When CH$_{2}$C(C)CCHCHC(a) → CCHCHC(a) + CH$_{2}$CC(a) on the ruthenium (0001) surface is calculated with harmonic transition-state theory on RPBE//rev-vdW-DF2, the lg(k$_{fwd}$/s⁻¹) at 200 °C is 8.0, the lg(k$_{fwd}$/s⁻¹) at 300 °C is 9.0, the lg(k$_{fwd}$/s⁻¹) at 400 °C is 9.7 and the base-10 logarithm of the per-site reverse rate constant in s⁻¹ at 300 °C and unit coverages is 4.1.
When the reaction MoH2Cp2* + O* → MoH2(cyclo[CCHCHCHCH])(Cp)* + OH* on Mo(321) is calculated with harmonic transition-state theory on optB88-vdW//rev-vdW-DF2 (remark: the same calculation in rev-vdW-DF2 missed its lab check on barriers; a much lower path may exist), the common logarithm of the rate constant of the forward reaction in s⁻¹ per site, at 200 °C and unit coverages is -8.7, the common logarithm of the rate constant of the forward reaction in s⁻¹ per site, at 300 °C and unit coverages is -4.9, the common logarithm of the rate constant of the forward reaction in s⁻¹ per site, at 400 °C and unit coverages is -2.2 and the base-10 logarithm of the per-site reverse rate constant in s⁻¹ at 300 °C and unit coverages is -9.3.